Simulation summary

[PBEsol on HSE06 geometries] zinc(II) oxide, Ag_Zn-Li_Zn associate, charge -1, spin 1/2, about Cs symmetry, nucleus: Zn with 4 O at 1.92 to 1.98 Å, 3.21 Å from the atom with the most spin, mean of 2 alike (remark: the isotropic part lacks core polarization): ⁶⁷Zn isotropic hyperfine interaction A_iso = -6.23 MHz, ⁶⁷Zn anisotropic hyperfine constant b (A∥ = a + 2b) = -0.82 MHz